Computed values

We ran GGA-PBE on a (010)-oriented Ba₂BiTaO₆ surface [#12] (9.1 Å slab) and found that its surface formation energy is 0.79 J/m². We ran LDA on a (010)-oriented GaB₂N₂As surface [#8] (6.0 Å slab) (remark: doubtful: the cells may differ in a second way, such as a distortion that only some of them made, so their differences needn't come from the stated change) and found that its surface formation energy is 0.16 J/m².